HSE06 predicts that rhombohedral BiScO₃ [R3c] has a theoretical smallest direct gap of 4.284 eV.
PBEsol predicts that trigonal Ba₂GeTe₃ [P-3m1] has a theoretical smallest direct gap of 1.258 eV.